formula & case & functional & remark & C_Q (e²qQ/h) of ²H [MHz] & quadrupole asymmetry parameter η \\
\hline
amorphous InGaZnO4 of low density (5.53 g/cm³) & H atom (neighbours Ga at 1.65 Å (which has 3 O), In at 2.07 Å (5 O); nearest O at 2.77 and 2.79 Å) at an O vacancy holding one H (charge +1; as H on metal; the missing O was bonded to 3 In and 1 Ga; nearest metals Ga at 1.9 Å, In at 2.2 Å, In at 2.4 Å, In at 2.6 Å and Zn at 3.3 Å) & r2SCAN meta-GGA & such values missed their lab check, which had only other elements; a learned potential made the glass; includes a lasting rearrangement of the glass & 0.063 & 0.28 \\